DFT results

brownmillerite Sr₂In₂O₅, (211) slab by r²SCAN → surface formation energy 1.21 J/m^2
rhombohedral Bi1 Mg1 O3 (R3), (011̄2) slab by r²SCAN (remark: may be polar) → surface formation energy 0.65 J/m^2
cubic cobalt sulfarsenide (P2₁3), (221) slab, spin-restricted by r²SCAN (remark: may be polar) → surface formation energy 1.54 J/m^2
tetragonal Co2 Ge2 Y1 (I4/mmm), (116) slab by r²SCAN → surface formation energy 1.44 J/m^2
cubic Cu3 Ni1 (Pm3̄m), (100) slab, spin-restricted by r²SCAN → surface formation energy 1.99 J/m^2
CeV2O5 (Pbam), (101) surface by r²SCAN → surface formation energy 1.16 J/m^2
zircon-type LuVO4 (I41/amd), (310) surface by r²SCAN → surface formation energy 0.85 J/m^2
Sc2In3Al (Cmmm), (010) surface by r²SCAN → surface formation energy 0.91 J/m^2
orthorhombic Mo1 Nb1 W1 (Fmm2), (113) slab by r²SCAN → surface formation energy 2.98 J/m^2
tetragonal As3 Pt4 Sr2 (I4̄m2), (114) slab by r²SCAN → surface formation energy 0.74 J/m^2
monoclinic Br2 Cl1 Nd1 (Pm), (102̄) slab by r²SCAN+rVV10 → surface formation energy 0.26 J/m^2
monoclinic Fe1 Li2 O12 Sc1 Si4 (C2), (110) slab by r²SCAN+U → surface formation energy 0.89 J/m^2
GaTiO3 (P-31m), (2-1-12) surface by r²SCAN → surface formation energy 0.86 J/m^2
alpha-PbO2-type magnesium hydride, (110) slab by r²SCAN+rVV10 → surface formation energy 0.75 J/m^2
Mg2ZrO4 (C2/m), (20-1) surface by r²SCAN → surface formation energy 0.99 J/m^2
orthorhombic Ag5 Au3 (Cmmm), (110) slab by r²SCAN → surface formation energy 1.07 J/m^2